DFT results

HSE06 gives triclinic barium pyroborate (Ba2B2O5) (P-1) a calculated Eg^dir of 5.83 eV and a bandgap calculated with spin–orbit coupling (SOC) of 5.63 eV. HSE06 predicts that orthorhombic scandium oxide fluoride (ScOF) (Fddd) has a calculated Eg^dir of 6.69 eV and a bandgap calculated with spin–orbit coupling (SOC) of 6.66 eV. HSE06 gives triclinic C19H13BrO (P-1) a calculated Eg^dir of 3.04 eV and a bandgap calculated with spin–orbit coupling (SOC) of 2.99 eV. HSE06 predicts that EuYAuTe3 (Cmcm) has a calculated Eg^dir of 1.19 eV. HSE06 gives orthorhombic ZnInON (Pmc21) a calculated Eg^dir of 1.34 eV and a bandgap calculated with spin–orbit coupling (SOC) of 1.34 eV. HSE06 gives monoclinic AuO (P21/c) a calculated Eg^dir of 1.34 eV, a bandgap calculated with spin–orbit coupling (SOC) of 0.94 eV and a calculated Eg^dir (with SOC) of 1.28 eV. r2SCAN+rVV10 predicts that rhombohedral RbTlI2 (R-3m) has a calculated Eg^dir of 3.41 eV and a bandgap calculated with spin–orbit coupling (SOC) of 3.02 eV. HSE06 predicts that monoclinic NaEuBO3 (C2/m) has a calculated Eg^dir of 2.30 eV. HSE06 gives K4TlBr5 (Immm) a calculated Eg^dir of 4.47 eV, a bandgap calculated with spin–orbit coupling (SOC) of 3.97 eV and a calculated Eg^dir (with SOC) of 4.00 eV. HSE06 gives monoclinic Mg2Cr2O7 (C2/m) a calculated Eg^dir of 1.03 eV. HSE06 predicts that CaAl2O4 (P21/m) has a calculated Eg^dir of 6.89 eV and a bandgap calculated with spin–orbit coupling (SOC) of 6.89 eV. HSE06 predicts that orthorhombic K2AgMnBr5 (Cmc21) has a calculated Eg^dir of 4.05 eV.